TiO₄Se (C2/m) by r2SCAN+D4 → mass density 3.95 g/cm^3, formation energy with respect to competing phases 23 meV atom⁻¹
Pd₂I₃Br (P2₁) by DFT (r2SCAN) → shear modulus of elasticity 5 GPa, Young's modulus 13 GPa
WMoSe4 (P-6m2) by DD-RSH-CAM with spin-orbit coupling → theoretical Eg^dir − Eg (DD-RSH-CAM) 0.12 eV
Bi₂PbTe₄ (R3̄m), temperature: 300 by Boltzmann equation in r2SCAN+rVV10 → average phonon linewidth-to-frequency ratio at 300 K from the Boltzmann transport equation with r2SCAN 2.53 %, relative coherence contribution to the lattice thermal conductivity at 300 K (BTE, r2SCAN) 8.68 %